RbIO4 (I4_1/a) / AFQMC on cohesion (with the RPA's size correction) / AFQMC cohesive energy: 2.969 eV atom⁻¹ / ratio of the correlation contribution to the total cohesive energy: 74 %
Sr4As2O (I4/mmm) / AFQMC on cohesion (with the RPA's size correction) / AFQMC cohesive energy: 3.982 eV atom⁻¹ / ratio of the correlation contribution to the total cohesive energy: 38 %